According to r2SCAN, the (100) surface of Al5PSb4 [I-4] (9.5 Å film) has an EA of 4.5 eV.

According to HSE06, a (001) film of CrAl2 (about 12 Å thick, with In for the outermost Al) has a net magnetization of 1.1 Bohr magnetons per atom.

At the sX-LDA level, β-Ni<sub>2</sub>P<sub>2</sub>O<sub>7</sub> (remark: not the ground state) shows a computed band gap E<sub>g</sub> of 6.6 eV.

According to PBEsol, a (100) slab of layered perovskite RuSr<sub>2</sub>O<sub>4</sub> (3.8 Å slab) has a surface energy of 0.9 J m⁻².

At the r2SCAN-L level, a (100) slab of Zn<sub>2</sub>Rh<sub>2</sub>Y [P4/mbm, #127] (14.4 Å slab) shows a mean density of states in a window of roughly ±0.2 eV centred on E<sub>F</sub> of 0.412 states/eV per atom.

According to PET-OMat-S (machine-learned potential), CdZnAg<sub>2</sub>Sc<sub>4</sub> [C2/m, #12] has a ΔH<sub>f</sub> of -0.3 eV atom⁻¹.

According to r2SCAN, lithium incorporated on the magnesium sublattice in Ag<sub>4</sub>MgCa [F-43m, #216] (1-in-4 replacement) has an energy of substitution of 0.0 eV.

At the PBEsol level, a neutral cobalt-on-phosphorus antisite (next to 9 Co) in Co<sub>12</sub>Nb<sub>2</sub>P<sub>7</sub> [P-6, #174] (simulation box of 42 atoms) shows an average outward relaxation of the first-neighbor shell around the defect of 0.120 Å and a max. displacement of host atoms of 0.200 Å.